First-principles data

* rhombohedral NbTi₂Hf₂N₅ (R3m), Zr-for-Hf substitution (ZrHf) (site 1 of 2), 16.7% Zr doping: LDA density of states within about 0.4 eV of the Fermi level 0.376 states/eV per atom
* tetragonal Al₉Nb₃Ti₄ (P4/mmm), neutral vacancy on the Al sublattice (VAl) (next to 8 Al and 4 Ti), supercell of 32 atoms: MS2 (remark: doubtful: the average over energy may be far from the value at the Fermi level itself, and can even change the other way) density of states within about 0.4 eV of the Fermi level 0.617 states/eV per atom
* rhombohedral Ti₄TaC₅ (R3̄m), N-for-C substitution (NC) (site 2 of 3), 20% N doping: PBEsol density of states within about 0.4 eV of the Fermi level 0.281 states/eV per atom
* orthorhombic TaSi₂C₂Sn (Imm2), N-for-C substitution (NC) (next to 4 Si), 10% N doping: PBEsol density of states within about 0.4 eV of the Fermi level 0.295 states/eV per atom
* tetragonal NbSe₄ (P4/mcc): PW91 density of states within about 0.4 eV of the Fermi level 0.275 states/eV per atom
* monoclinic Pb₂Ge₂S₃Te₃ (Cm): optB88-vdW density of states within about 0.4 eV of the Fermi level 0.436 states/eV per atom
* rhombohedral BiRh₄ZrLi₂ (R3̄m), neutral Li-on-Rh antisite defect (LiRh) (14-fold site), supercell of 32 atoms: PBE density of states within about 0.4 eV of the Fermi level 0.384 states/eV per atom
* monoclinic Pd₃CoTiSi₁₀ (Cm), neutral Pd-on-Si antisite defect (PdSi) (site 9 of 10), supercell of 45 atoms: PBE density of states within about 0.4 eV of the Fermi level 0.389 states/eV per atom
* orthorhombic W₂SiGe (Pmm2), neutral vacancy on the W sublattice (VW) (next to 2 Ge and 4 Si), supercell of 32 atoms: LDA density of states within about 0.4 eV of the Fermi level 0.471 states/eV per atom
* rhombohedral Bi₃Pd₂Ru (R3̄c): rev-vdW-DF2 density of states within about 0.4 eV of the Fermi level 0.614 states/eV per atom
* TiBe3 (Immm): PBE density of states within about 0.4 eV of the Fermi level 0.499 states/eV per atom, highest zone-centre vibration of the computed cell 599.1 cm⁻¹, Drude plasma energy (mean over directions) 5.089 eV, resistivity times mean free path, ρλ (mean over directions) 8.748 10⁻¹⁶ Ω m², energy of mixing from Be and Ti in the P63/mmc structure 158.5 meV/atom
* Rh3Al (P63/mmc): LDA density of states within about 0.4 eV of the Fermi level 0.938 states/eV per atom
* cubic Hf₄CN₃ (Pm3̄m), Zr-for-Hf substitution (ZrHf) (next to 2 C and 4 N), site fraction 1/16: PBE density of states within about 0.4 eV of the Fermi level 0.284 states/eV per atom
* trigonal Si₃C (P3m1), N-for-C substitution (NC) (site 1 of 3), 16.7% N doping: LDA density of states within about 0.4 eV of the Fermi level 0.230 states/eV per atom
* monoclinic Al₃InN₃P (Cm): PBE+D3 density of states within about 0.4 eV of the Fermi level 0.088 states/eV per atom
* Si2CGe (R3m), Mg substituting for Si (next to 1 Ge and 3 Si), 1 in 14: LDA density of states within about 0.4 eV of the Fermi level 0.152 states/eV per atom
* TaSiC2 (P63mc), Ga substituting for Si, 1 in 8: PBE density of states within about 0.4 eV of the Fermi level 0.320 states/eV per atom
* hexagonal CuCaP (P6₃/mmc), S-for-P substitution (SP), site fraction 1/8: PBEsol (remark: doubtful) density of states within about 0.4 eV of the Fermi level 0.241 states/eV per atom
* trigonal MoNbCN (P3m1): WC density of states within about 0.4 eV of the Fermi level 0.369 states/eV per atom
* Si3CSn2 (P3m1), neutral C-on-Si antisite (next to 1 C), 24-atom cell: LAK density of states within about 0.4 eV of the Fermi level 0.107 states/eV per atom
* hexagonal Re₂C (P6₃/mmc): PBE density of states within about 0.4 eV of the Fermi level 0.271 states/eV per atom
* rock-salt cadmium oxide: r2SCAN density of states within about 0.4 eV of the Fermi level 0.171 states/eV per atom
* hexagonal W₅Ge₃ (P6₃/mcm): PBEsol density of states within about 0.4 eV of the Fermi level 0.697 states/eV per atom
* trigonal Ti₃CN₂ (P3̄m1): LDA density of states within about 0.4 eV of the Fermi level 0.374 states/eV per atom
* rhombohedral SnSi₃C₂Ge₂ (R3m), neutral O interstitial defect (Oᵢ), supercell of 32 atoms: LAK density of states within about 0.4 eV of the Fermi level 0.071 states/eV per atom
* trigonal NbWS₂Se₂ (P3m1): PBE+D3(BJ) density of states within about 0.4 eV of the Fermi level 0.385 states/eV per atom
* tetragonal Si₃CGe₂ (I4̄m2), N-for-C substitution (NC), site fraction 1/5: PBEsol density of states within about 0.4 eV of the Fermi level 0.170 states/eV per atom
* tetragonal NbHfO₄ (P4̄m2), In-for-Hf substitution (InHf), site fraction 1/4: RPBE density of states within about 0.4 eV of the Fermi level 0.377 states/eV per atom
* In2GaAs2Sb (P3m1): LDA density of states within about 0.4 eV of the Fermi level 0.075 states/eV per atom
* hexagonal Nb₃CN₂ (P6̄m2), neutral N self-interstitial (Nᵢ), supercell of 24 atoms: rev-vdW-DF2 density of states within about 0.4 eV of the Fermi level 0.232 states/eV per atom
* trigonal Hf₄S₂Se₃Te₃ (P3m1): r²SCAN+rVV10 density of states within about 0.4 eV of the Fermi level 0.149 states/eV per atom
* hexagonal WTiCS (P6̄m2), Br-for-S substitution (BrS) (next to 6 W), site fraction 1/8: PBE density of states within about 0.4 eV of the Fermi level 0.444 states/eV per atom